## tetragonal Ti₄TaRu₅ intermetallic [P4/mmm], (110) slab, 6.5 Å thick film
r2SCAN results
mean distance to the nearest neighbour: 2.604 Å
distance between the film's outermost nuclei: 4.477 Å
shortest distance between two atoms: 2.529 Å

## Ca₂RhZn₃ intermetallic, (101̄0)-cut slab, thickness t ≈ 9 Å (ordered-cell indices), Y substitution at the outermost Ca sites
PBEsol results
mean distance to the nearest neighbour: 2.731 Å
height between the outermost atoms: 7.560 Å
distance from a replaced site to the nearest atom of the rest of the film: 3.009 Å

## tetragonal strontium nickel germanide SrNi₂Ge₂ [I4/mmm], (101) slab, 15.3 Å thick film
r2SCAN results
mean distance to the nearest neighbour: 2.454 Å
distance between the film's outermost nuclei: 14.34 Å
shortest distance between two atoms: 2.255 Å

## CsCl-type PtSc, (110) slab, 6.9 Å thick film
r2SCAN results
mean distance to the nearest neighbour: 2.766 Å
distance between the film's outermost nuclei: 4.661 Å
shortest distance between two atoms: 2.683 Å

## Li4CuNCl2 [Immm], (100) surface, 3.6 Å film
r2SCAN results
mean distance to the nearest neighbour: 1.964 Å
distance between the film's outermost nuclei: 4.880 Å
shortest distance between two atoms: 1.734 Å

## hexagonal ordered Ta₀.₅Nb₁.₅CN [P6̄m2], (112̄0) slab, 7.5 Å thick film
r2SCAN results
mean distance to the nearest neighbour: 2.095 Å
distance between the film's outermost nuclei: 6.062 Å
shortest distance between two atoms: 1.982 Å

## cubic RuCuZn₂ intermetallic [Fm3̄m], (110) slab, 6.2 Å thick film
r2SCAN results
mean distance to the nearest neighbour: 2.517 Å
distance between the film's outermost nuclei: 4.341 Å
shortest distance between two atoms: 2.475 Å

## VHfTaC3 [I4mm], (100) surface, 6.3 Å film
r2SCAN results
mean distance to the nearest neighbour: 2.076 Å
distance between the film's outermost nuclei: 4.810 Å
shortest distance between two atoms: 1.988 Å

## orthorhombic ordered Cd₀.₄Zn₀.₆S₀.₆Se₀.₄ [Imm2], (100) slab, 6.0 Å thick film
HSE06 results
mean distance to the nearest neighbour: 2.391 Å
distance between the film's outermost nuclei: 4.545 Å
shortest distance between two atoms: 2.307 Å

## YNiCu intermetallic, (110)-cut slab, thickness t ≈ 9 Å (ordered-cell indices), Zn substitution at the outermost Cu sites
PBEsol results
mean distance to the nearest neighbour: 2.464 Å
height between the outermost atoms: 7.909 Å
distance from a replaced site to the nearest atom of the rest of the film: 2.311 Å

## tetragonal ordered In₀.₅Ga₀.₂₅Al₀.₂₅Te [I4̄2m], (100) slab, 16.6 Å thick film
HSE06 results
mean distance to the nearest neighbour: 2.821 Å
distance between the film's outermost nuclei: 15.80 Å
shortest distance between two atoms: 2.613 Å

## Fe4Rh5Zn [P4/mmm], (110) surface, 8.4 Å film
r2SCAN results
mean distance to the nearest neighbour: 2.530 Å
distance between the film's outermost nuclei: 6.576 Å
shortest distance between two atoms: 2.470 Å

## monoclinic Sc₅AsSe₅ [C2/m], (100) slab, 17.1 Å thick film
r2SCAN results
mean distance to the nearest neighbour: 2.656 Å
distance between the film's outermost nuclei: 15.77 Å
shortest distance between two atoms: 2.547 Å

## tetragonal lanthanum silver tin germanide LaAg₂SnGe [I4mm], (100) slab, 8.8 Å thick film
r2SCAN results
mean distance to the nearest neighbour: 2.734 Å
distance between the film's outermost nuclei: 7.274 Å
shortest distance between two atoms: 2.556 Å

## Ti2NbZn3 [P4/mmm], (110) surface, 4.0 Å film
r2SCAN results
mean distance to the nearest neighbour: 2.657 Å
distance between the film's outermost nuclei: 1.946 Å
shortest distance between two atoms: 2.632 Å

## InGa3Al2N6 [P31m], (10-10) surface, 9.6 Å film
HSE06 results
mean distance to the nearest neighbour: 1.880 Å
distance between the film's outermost nuclei: 8.399 Å
shortest distance between two atoms: 1.777 Å